Computed values

Within PBEsol, Al (Fm-3m) (in biaxial tension in (110), equal strains in the plane, free along its normal) (remark: past the first instability in r2SCAN) is found to have a mean in-plane true stress (at 26% biaxial strain) of 11.9 GPa and a mean in-plane true stress (at 28% biaxial strain) of 11.7 GPa.